DFT results

InScY₂N₄(112̄0) [R3m], 8.4 Å slab by LDA → E_vac − E_CBM 2.65 eV
GaSb-I(110), 10.7 Å slab by PBE+D3(BJ) → E_vac − E_CBM 3.98 eV [lab value: electron affinity 4.06 eV (single crystal, (110) face, photoelectric threshold minus gap)]
BiSbGa₂Te₆ [Pm], isolated sheet, 1 ML by HSE06@PBE (remark: doubtful) → E_vac − E_CBM 4.38 eV
SnTe [R3̄m], isolated sheet, 2 layers thick by LDA → E_vac − E_CBM 4.13 eV [lab value: SnTe (cubic, Fm-3m): electron affinity 4.5 eV (298 K)]
AlGa₂P₂Sb, (112̄0) thin film, thickness: approx. 8 Å, indexing: ordered cell, substitution: As for outermost Sb by TPSS → E_vac − E_CBM 4.15 eV
ordered In₀.₂₅Al₀.₇₅P(112̄0) [P3m1], 5.9 Å slab by GGA-PBE → E_vac − E_CBM 4.43 eV
InGaNSb [P3m1], (11-20) surface, 3.9 Å film by PBE+D4 → E_vac − E_CBM 3.56 eV
CdS, (112̄0) thin film, t ≈ 8 Å, outermost S atoms replaced with Te by r²SCAN → E_vac − E_CBM 3.73 eV
Al₂NP(112̄0) [P3m1], 8.6 Å slab by HSE06 → E_vac − E_CBM 3.50 eV
Mg2CdZnO4 [P3m1], (11-20) surface, 5.0 Å film by GGA-PBE → E_vac − E_CBM 3.76 eV
HgCdSTe [R3m], (11-20) surface, 6.7 Å film by GGA-PBEsol → E_vac − E_CBM 3.94 eV
4H-SiC(101̄0), 10.7-Å-thick slab passivated with hydrogen by PBE+D3 → E_vac − E_CBM 2.43 eV
BiIn(110) [F4̄3m], 9.5 Å slab by GGA-PBE → E_vac − E_CBM 3.83 eV
wurtzite AlP [P63mc], (10-10) surface, 16.7 Å film by HSE06@PBE → E_vac − E_CBM 3.54 eV
GaS [R-3m], sheet, 2 layers by HSE06@PBE → E_vac − E_CBM 3.48 eV
ordered InSe₀.₅S₀.₅ [P3m1], isolated sheet, 3 layers thick by HSE06@PBE (remark: doubtful) → E_vac − E_CBM 4.66 eV
wurtzite AlN [P63mc], (10-10) surface, 16.2 Å film by PBEsol+D3 → E_vac − E_CBM 2.88 eV [lab value: AlN (P63mc): electron affinity 1.9 eV]
Cd₂Mg₂Se₃Te(112̄0) [P3m1], 11.0 Å slab by HSE06@PBE → E_vac − E_CBM 3.86 eV
InTe [C2/m], (110) surface, 12.4 Å film by GGA-PBEsol → E_vac − E_CBM 4.96 eV
rock-salt SrS(110), 12.9 Å slab by GGA-PBE → E_vac − E_CBM 1.94 eV
ordered Ge₀.₇₅Si₀.₂₅(112̄0) [R3m], 6.0-Å-thick slab passivated with hydrogen by HSE06@PBE → E_vac − E_CBM 2.86 eV
Li₂GeO₃(110) [Cmc2₁], 9.5 Å slab by GGA-PBE → E_vac − E_CBM 2.40 eV
YSc2N3 [Immm], (010) surface, 9.3 Å film by GGA-PBEsol → E_vac − E_CBM 3.33 eV
Ag₂Se(010) [Cmcm], 15.5 Å slab by HSE06@PBE → E_vac − E_CBM 4.20 eV